Simulation summary

Formula  Symmetry  Functional  Remark  Energy relative to the most stable decomposition products [meV/atom]
monoclinic Cd2SbBr2  P2_1/c  r2SCAN+D4  -  41
tetragonal Er2NiRuSn2SiTe  P4/nmm  DFT-r2SCAN  -  32
orthorhombic MgTe  Pnma  rev-vdW-DF2  -  57
Hf2NbCo3  R-3m  DFT-r2SCAN  with spin-orbit coupling  141